Calculated properties

Within HSE06, HfZr2Ru3Ge2Si (Amm2) (remark: doubtful: the cell and its end members may not have kept one structure) is found to have an excess enthalpy over a mechanical mixture of P-62m Hf3Ru3Ge2Si and P-62m Zr3Ru3Ge2Si of -0.185 meV atom⁻¹.